TiNbMo6 (space group P4/mmm), +3% shear strain between [110] and [001]
functional: DFT-PBEsol
N(E) within ~0.2 eV of E_F: 0.599 states/eV per atom
strain-induced change in total energy: 3.389 meV atom⁻¹
tangential stress: 2.216 GPa

LiScBi2O6 (lithium scandium bismuth oxide) (space group R3)
functional: SevenNet-0 (machine-learned potential)
atomic volume: 14.0 Å^3/atom

FGdS (space group P4/nmm)
functional: B3PW91
largest local magnetic moment (spin contribution): 6.850 Bohr magnetons

C5FeO5 (space group C2/c), at 6 GPa
functional: DFT (LDA)
m_e*: 4.67 m_e

Rh4CuAl5 (space group P4/mmm), +1.2% biaxial strain in the (001) plane
functional: LAK
calculated E_gap: 0.00 eV

Mn-Sn compound MnSn2 (space group I4/mmm)
functional: DFT-PBEsol
remark: not the ground state
elastic constant C33: 62.25 GPa
elastic constant C44: -27.94 GPa
largest local magnetic moment (spin contribution): 3.420 Bohr magnetons
lab value: MnSn2 (tetragonal, I4/mcm): ordered moment 2.3 μB (for Mn, neutron diffraction)

Mo2RhAl (space group P4/mmm)
functional: RPA@r2SCAN
heat of formation: -0.16 eV per atom

Ba2BiTaO6 (space group R-3)
functional: DFT-PBEsol
atomic volume: 15.5 Å^3/atom